Simulation summary

| Formula | Space group | Method | Result |
|---|---|---|---|
| orthorhombic Pd8AgSi2 | #71 | DFT-r2SCAN | interband ε2 (0.5 eV) 96; interband ε2 (0.75 eV) 55; interband ε2 (1 eV) 39; interband ε2 (1.25 eV) 35; interband ε2 (1.5 eV) 29; interband ε2 (2 eV) 19 |
| tetragonal SrCa2SnN | #123 | r2SCAN+rVV10 | interband ε2 (0.5 eV) 13; interband ε2 (0.75 eV) 16; interband ε2 (1 eV) 11; interband ε2 (1.25 eV) 5.4; interband ε2 (1.5 eV) 3.5; interband ε2 (2 eV) 1.3 |
| Nb2PtN | Cmcm | DFT-r2SCAN | interband ε2 (3 eV) 20; interband ε2 (5 eV) 10 |
| LaZn10Al2 | Fmmm | DFT-r2SCAN | interband ε2 (0.5 eV) 60; interband ε2 (0.75 eV) 52; interband ε2 (1 eV) 50; interband ε2 (1.25 eV) 59; interband ε2 (1.5 eV) 59; interband ε2 (2 eV) 44 |
| hexagonal Zr5Pt3 | #193 | DFT-r2SCAN | interband ε2 (0.5 eV) 61; interband ε2 (0.75 eV) 37; interband ε2 (1 eV) 33; interband ε2 (1.25 eV) 30; interband ε2 (1.5 eV) 24; interband ε2 (2 eV) 22 |
| monoclinic Sc2PdO | #12 | DFT-r2SCAN | interband ε2 (0.5 eV) 41; interband ε2 (0.75 eV) 26; interband ε2 (1 eV) 28; interband ε2 (1.25 eV) 19; interband ε2 (1.5 eV) 13; interband ε2 (2 eV) 9.2 |
| orthorhombic Cr2Ni5Ru | #71 | DFT-r2SCAN | interband ε2 (0.5 eV) 102; interband ε2 (0.75 eV) 64; interband ε2 (1 eV) 54; interband ε2 (1.25 eV) 52; interband ε2 (1.5 eV) 44; interband ε2 (2 eV) 31 |
| monoclinic Y6BiAs2Te3 | #12 | r2SCAN+rVV10 | interband ε2 (0.5 eV) 43; interband ε2 (0.75 eV) 17; interband ε2 (1 eV) 10; interband ε2 (1.25 eV) 5.6; interband ε2 (1.5 eV) 3.9; interband ε2 (2 eV) 5.3 |
| orthorhombic CaNiIn | #62 | DFT-r2SCAN | interband ε2 (3 eV) 9.1; interband ε2 (5 eV) 3.8 |
| rhombohedral BaCaCuAl | #160 | r2SCAN+rVV10 | interband ε2 (3 eV) 3.2; interband ε2 (5 eV) 3.9 |
| monoclinic CaSc2Zr3N6 | #12 | DFT-r2SCAN | interband ε2 (3 eV) 3.5; interband ε2 (5 eV) 5.0 |
| cubic CaLaNi4 | #216 | DFT-r2SCAN | interband ε2 (0.5 eV) 36; interband ε2 (0.75 eV) 43; interband ε2 (1 eV) 68; interband ε2 (1.25 eV) 42; interband ε2 (1.5 eV) 29; interband ε2 (2 eV) 18 |
| Y6ZnTe3Se2 | C2/m | r2SCAN+rVV10 | interband ε2 (0.5 eV) 19; interband ε2 (0.75 eV) 14; interband ε2 (1 eV) 17; interband ε2 (1.25 eV) 14; interband ε2 (1.5 eV) 10; interband ε2 (2 eV) 7.0 |
| MgIrIn2 | Cmcm | DFT-r2SCAN | interband ε2 (0.5 eV) 60; interband ε2 (0.75 eV) 43; interband ε2 (1 eV) 31; interband ε2 (1.25 eV) 23; interband ε2 (1.5 eV) 20; interband ε2 (2 eV) 14 |
| monoclinic ordered Hf0.5Ti2.5N2 | #12 | DFT-r2SCAN | interband ε2 (3 eV) 12; interband ε2 (5 eV) 8.4 |
| trigonal BaAu2Ga2Sn | #164 | DFT-r2SCAN | interband ε2 (0.5 eV) 59; interband ε2 (0.75 eV) 66; interband ε2 (1 eV) 45; interband ε2 (1.25 eV) 36; interband ε2 (1.5 eV) 25; interband ε2 (2 eV) 14 |